[PBEsol] La2 Mn1 Ni1 O6 in Fm-3m, cubic: largest spin moment on one atom = 2.911 μB [measured: La2 Mn1 Ni1 O6 (double perovskite): ordered moment = 3 μB (ceramic, for Mn, neutron diffraction)]
[PBEsol] CoSbO4 in I-4m2, -1.6% biaxial strain in the (100) plane (remark: doubtful): largest spin moment on one atom = 0.900 μB